DFT results

Compound & Symmetry & System & Method & Calculated band gap [eV] \\
\hline
Y4CoCuS2 & Amm2 & +3% (001) biaxial strain & HSE06 & 0.0 \\